Formula; Symmetry; Theory; Result
hexagonal ZnSiN2; P-6m2, hexagonal; DFT (LDA); lowest zone-center optical phonon frequency (negative if imaginary) -356.3 cm-1
SrP2; I4/mmm; DFT-r2SCAN; average volume per atom 25 Å^3/atom